First-principles data

Calculations on the (001) face of beta-CsBiS2 (10.8 Å film) with HSE12s yield a computed smallest direct gap of 2.577 eV. Experimentally, bulk CsBiS2 (β, CsSbS2 type, P21/c) has a band gap of 1.43 eV.

Calculations on substitutional Ga on the Al site (GaAl) in ZnCrAlS4 (space group Imma) (1 in 4) with LDA yield a cell spin magnetic moment of 12 Bohr magnetons and a largest local magnetic moment (spin contribution) of 2.813 Bohr magnetons.

With LDA, we obtain for substitutional Pt on the Rh site (PtRh) (site 2 of 3) in Mg4FeRh5 (space group P4/mmm) (20% Pt) a density of electronic states g(E) within roughly 0.4 eV on either side of the Fermi level of 0.733 states/eV per atom, a spin polarisation near the Fermi level of -18.92 %, a cell spin magnetic moment of 4.038 Bohr magnetons and a largest local magnetic moment (spin contribution) of 3.041 Bohr magnetons.

With N12, we obtain for Co substituting for Cr in CrMnPd6 (space group P4/mmm) (1 in 4) a density of electronic states g(E) within roughly 0.4 eV on either side of the Fermi level of 1.221 states/eV per atom, a spin polarisation near the Fermi level of 15.76 %, a cell spin magnetic moment of 29.72 Bohr magnetons and a largest local magnetic moment (spin contribution) of 3.823 Bohr magnetons.